First-principles data

DFT-r2SCAN run on Cr2ZrO8 in Pmn21 finished: electron density of states mass = 4.3 m_e, effective density of conduction states at 300 K = 2.3e+20 per cm³, distance to the next conduction band = 0.00 eV, hole mass = 5.4 m_e, hole density of states mass = 6.8 m_e, effective density of valence states at 300 K = 4.5e+20 per cm³
DFT-r2SCAN run on Tm2OS2 in P21/c finished: electron density of states mass = 6.0 m_e, effective density of conduction states at 300 K = 3.7e+20 per cm³, distance to the next conduction band = 0.00 eV, hole mass = 1.1 m_e, hole density of states mass = 1.3 m_e, effective density of valence states at 300 K = 3.9e+19 per cm³
DFT-r2SCAN run on neodymium tantalate in P21/c finished: electron density of states mass = 3.1 m_e, effective density of conduction states at 300 K = 1.4e+20 per cm³, distance to the next conduction band = 0.00 eV, hole mass = 3.7 m_e, hole density of states mass = 5.4 m_e, effective density of valence states at 300 K = 3.1e+20 per cm³
r2SCAN+rVV10 run on C30H14F10 in P-1 finished: electron density of states mass = 1.7 m_e, effective density of conduction states at 300 K = 5.4e+19 per cm³, distance to the next conduction band = 0.80 eV, hole mass = 0.62 m_e, hole density of states mass = 2.0 m_e, effective density of valence states at 300 K = 7.1e+19 per cm³